DFT results

Formula, Space group, System, Theory, Result
NbAg3, Fm-3m, -, PBEsol+DMFT, highest long-lived on-site d-electron moment in the paramagnetic (PM) phase 0.256 μ_B; maximum equal-time d-shell moment 1.933 μ_B; quasiparticle mass enhancement factor m*/mb 1.200
V2WNb2, R-3m, keeping the V2WMn2 lattice, PBEsol+DMFT, highest long-lived on-site d-electron moment in the paramagnetic (PM) phase 0.149 μ_B; maximum equal-time d-shell moment 1.789 μ_B; quasiparticle mass enhancement factor m*/mb 1.133
CuIrI6, C2/m, -, PBEsol+DMFT, highest long-lived on-site d-electron moment in the paramagnetic (PM) phase 0.004 μ_B; maximum equal-time d-shell moment 0.171 μ_B; quasiparticle mass enhancement factor m*/mb 1.000
SrCo3O4, P4/mmm, -, PBEsol+DMFT, highest long-lived on-site d-electron moment in the paramagnetic (PM) phase 2.867 μ_B; maximum equal-time d-shell moment 2.899 μ_B
Y2Ru2O7, Fd-3m, "-1.5% uniaxial strain along [001], other dimensions held", PBEsol+DMFT, highest long-lived on-site d-electron moment in the paramagnetic (PM) phase 1.655 μ_B; maximum equal-time d-shell moment 2.064 μ_B
LiNbPt2, P4/mmm, under biaxial strain of -1% in the (001) plane, PBEsol+DMFT, highest long-lived on-site d-electron moment in the paramagnetic (PM) phase 0.112 μ_B; maximum equal-time d-shell moment 1.721 μ_B; quasiparticle mass enhancement factor m*/mb 1.067
Fe4NiGa2, R-3m, -1.5% biaxial strain in the (0001) plane, PBEsol+DMFT, highest long-lived on-site d-electron moment in the paramagnetic (PM) phase 1.947 μ_B; maximum equal-time d-shell moment 2.403 μ_B
Mn2Co21B6, Fm-3m, under biaxial strain of -0.75% in the (001) plane, PBEsol+DMFT, highest long-lived on-site d-electron moment in the paramagnetic (PM) phase 2.919 μ_B; maximum equal-time d-shell moment 3.273 μ_B
Y2MnFe3Ge4, C222, -, PBEsol+DMFT, highest long-lived on-site d-electron moment in the paramagnetic (PM) phase 2.335 μ_B; maximum equal-time d-shell moment 2.825 μ_B
CsCl-type RhIn, -, uniaxial strain ε = +1% along [111], PBEsol+DMFT, highest long-lived on-site d-electron moment in the paramagnetic (PM) phase 0.094 μ_B; maximum equal-time d-shell moment 1.144 μ_B; quasiparticle mass enhancement factor m*/mb 1.147
MnFe3B4, Pmm2, -, PBEsol+DMFT, highest long-lived on-site d-electron moment in the paramagnetic (PM) phase 1.072 μ_B; maximum equal-time d-shell moment 2.132 μ_B; quasiparticle mass enhancement factor m*/mb 2.392
Re3Pd5, P2/m, keeping the Mn3Pd5 lattice, PBEsol+DMFT, highest long-lived on-site d-electron moment in the paramagnetic (PM) phase 0.037 μ_B; maximum equal-time d-shell moment 0.807 μ_B; quasiparticle mass enhancement factor m*/mb 1.023